Computed values

PbZnO2 (P4mm), sheet, 2 layers
functional: DFT (LDA)
cleavage energy: 0.23 J/m2